Cu2ZrTe3 in C2/m by HSE06 + SOC => intrinsic carrier concentration ni at room temperature 3.5e+17 cm^-3, intrinsic carrier concentration ni at T = 600 K 5.9e+18 cm^-3, intrinsic carrier concentration ni at T = 900 K 2e+19 cm^-3